Computed values

With DFT (r2SCAN), we obtain for tetragonal La₂Ni₃RuSb₄ (space group P4̄m2, #115) a states at the Fermi level of 0.46 per eV per atom.
With DFT (r2SCAN), we obtain for tetragonal CaNi₄Ga₈ (space group I4/mmm, #139) a states at the Fermi level of 0.31 per eV per atom.
With DFT (r2SCAN), we obtain for tetragonal Y₄NbN₅ (space group I4, #79) a states at the Fermi level of 0.27 per eV per atom.
Calculations on orthorhombic Ca₂Zn₃Ga₅ (space group Ibam, #72) with DFT (r2SCAN) yield a states at the Fermi level of 0.27 per eV per atom.
Calculations on orthorhombic Cu₂Au₂Ga (space group Cmc2₁, #36) with DFT (r2SCAN) yield a states at the Fermi level of 0.28 per eV per atom.
With DFT (r2SCAN), we obtain for NiPd5Al2 (space group Pbam) a states at the Fermi level of 0.49 per eV per atom.
With DFT (r2SCAN), we obtain for tetragonal La₄MgGa₃ (space group P4/mmm, #123) a states at the Fermi level of 0.77 per eV per atom.
With DFT (r2SCAN), we obtain for hexagonal WAl₅ (space group P6₃22, #182) a states at the Fermi level of 0.15 per eV per atom.